{"formula": "CaFeOTe", "sg": "#11", "case": "constrained to the CaFeOSe lattice", "xc": "HSE", "highest Γ-point phonon frequency of the simulation cell [cm-1]": 549.4}
{"formula": "AlInGa2O6", "sg": "#8", "xc": "SCAN+rVV10", "remark": "doubtful", "hole eff. mass (directional harmonic avg.) [m₀]": 1.493}
{"formula": "CsKScBiTe4", "sg": "#10", "xc": "DFT-LDA", "remark": "doubtful: it includes the strain energy of another functional's geometry", "enthalpy of mixing ΔH_mix from the P2/m end members K2ScBiTe4 and Cs2ScBiTe4 [meV/atom]": 1.575}
{"formula": "MgScPt", "sg": "#63", "case": "-4.5% (001) biaxial strain", "xc": "r²SCAN", "length of lattice vector a [Å]": 4.132, "cell length b [Å]": 8.835, "length of lattice vector c [Å]": 5.898, "crystal density [g cm⁻³]": 8.153, "avg. NN distance rNN [Å]": 2.681, "min. Pt–1NN distance [Å]": 2.655}
{"formula": "K2AlH5", "sg": "#123", "xc": "PET-OMAD-S (machine-learned potential)", "volume per atom [A^3/atom]": 15.1}
{"formula": "InAu2Sb", "sg": "#166", "case": "+1.6% axial strain in the [1-100] direction", "xc": "PET-OMat-S (machine-learned potential)", "remark": "doubtful: it relaxed to a cell whose proportions differ from the given one's by over 8%", "wavenumber of the lowest-lying optical phonon at the Brillouin zone centre (negative if imaginary) [cm-1]": 70.64}
{"formula": "TaMoNb4W6", "sg": "I4/mmm", "xc": "r²SCAN", "crystal density [g cm⁻³]": 14.58, "avg. NN distance rNN [Å]": 2.777, "length of lattice vector a [Å]": 4.549, "length of lattice vector c [Å]": 19.28, "average distance d_avg from Ta to the 8 nearest atoms [Å]": 2.770, "average distance d_avg from Mo to the 8 nearest atoms [Å]": 2.770}
{"formula": "chalcopyrite CuInS2", "sg": "I-42d", "case": "+3% biaxial strain in the (001) plane, other dimensions held", "xc": "HSE", "calculated smallest valence-to-conduction band gap at the same k-point [eV]": 1.139, "strain energy [meV/atom]": 15.99, "avg. in-plane stress (+ = tension) [GPa]": 3.699, "expt.": "unstrained CuInS2 (chalcopyrite, I-42d): band gap = 1.5 eV"}
{"formula": "Sr2PbO4-type cadmium orthostannate", "case": "+2.4% (100) biaxial strain", "xc": "r²SCAN", "remark": "without LO-TO splitting", "highest phonon wavenumber at q = 0 (without LO–TO splitting) [cm-1]": 606}
{"formula": "Ti2Ni2Ga", "sg": "#65", "xc": "r²SCAN", "electronic density of states near the Fermi level (within about 0.2 eV) [states/eV per atom]": 0.827, "free-carrier plasma energy averaged over all directions [eV]": 4.356, "⟨ρλ⟩ (orientational average) [10⁻¹⁶ Ω m²]": 9.643}
{"formula": "RbLiGeF6", "sg": "#149", "xc": "GW (G0W0 from PBEsol)", "calculated band gap [eV]": 10.89}
{"formula": "YRuAl", "sg": "#189", "xc": "r²SCAN", "volume per atom [A^3/atom]": 18.8}
{"formula": "Au3Ga3S3Te2Se", "sg": "#157", "xc": "r2SCAN+D3(BJ)", "electronic density of states near the Fermi level (within about 0.4 eV) [states/eV per atom]": 0.344}
{"formula": "SrAl2Se4", "sg": "#97", "xc": "GGA-PBEsol", "static refractive index n(0) averaged over directions": 2.416, "ne − no": 0.195}
{"formula": "Ag3Tl2BiO6", "sg": "#12", "case": "+1.6% (100) biaxial strain", "xc": "vdW-DF-cx", "strain energy [meV/atom]": 1.651, "avg. in-plane stress (+ = tension) [GPa]": 1.055}
{"formula": "SnSi5", "sg": "#156", "xc": "mBEEF", "formation energy from the elements [eV per atom]": 0.12}
{"formula": "TiZnGe", "sg": "P-6m2", "xc": "SevenNet-l3i5 (machine-learned potential)", "Hill-averaged shear modulus GH [GPa]": 10.55, "aggregate Young's modulus Y (VRH) [GPa]": 30.73, "elastic constant C11 [GPa]": 168.3, "elastic constant C12 [GPa]": 166.8, "elastic constant C13 [GPa]": 119.8, "elastic constant C33 [GPa]": 102.7}
{"formula": "InZn2Sn", "sg": "#225", "xc": "DFT-LDA", "remark": "doubtful", "Fermi velocity averaged over the Fermi surface [10⁵ m/s]": 10.51}
{"formula": "CdSn2Se2Te", "sg": "#156", "xc": "BEEF-vdW", "volume per atom [A^3/atom]": 29.5}
{"formula": "Au2SnSSe2", "sg": "Cmc21", "case": "on the lattice of Ag2SnSSe2", "xc": "r²SCAN", "remark": "doubtful: the gap is so narrow that the bands may be crossed or inverted", "calculated smallest valence-to-conduction band gap at the same k-point [eV]": 0.188}
{"formula": "W6AlSi", "sg": "Pm-3", "xc": "rev-vdW-DF2", "calculated band gap [eV]": 0.00}
{"formula": "Al4BP5", "sg": "#160", "xc": "HSE", "formation energy from the elements [eV per atom]": -0.51}
{"formula": "HPbSeBr", "sg": "#12", "xc": "DFT-LDA", "remark": "doubtful: it includes the strain energy of another functional's geometry", "formation energy from the elements [eV per atom]": -0.55}
{"formula": "ilmenite-type NaNbO3", "sg": "R-3", "xc": "r²SCAN", "remark": "without LO-TO splitting", "highest phonon wavenumber at q = 0 (without LO–TO splitting) [cm-1]": 795}